Q: What does transition-state theory with Eckart tunneling on PW6B95-D3(BJ)//ωB97X-D3(BJ) give for the protonolysis reaction GeH4(g) + HI(g) → GeH3I(g) + H2(g) (remark: the same calculation in ωB97M-V missed its lab check on rates)?
A: The log10 of the rate constant in cm³ molecule⁻¹ s⁻¹ (100 °C, high-pressure limit) is -33.7, the log10 of the rate constant in cm³ molecule⁻¹ s⁻¹ (200 °C, high-pressure limit) is -29.1, the log10 of the rate constant in cm³ molecule⁻¹ s⁻¹ (300 °C, high-pressure limit) is -25.9 and the log10 of the rate constant in cm³ molecule⁻¹ s⁻¹ (400 °C, high-pressure limit) is -23.7.

Task: estimate the rev-vdW-DF2//r2SCAN+rVV10 result for the removal of one surface atom as SiBr3(g) on initially bare Si0.5Ge0.5(100), with buckled dimers (p(2×2)), after adsorbing 8.2 Br per nm² (1.23 nm² cell) (remark: not checked against measurements; a rebuilt layer, which a real surface needn't reach; an upper bound; one random arrangement of the alloy).
Answer: removal energy (at the easiest site found, with any ligands taken from the surface) 2.08 eV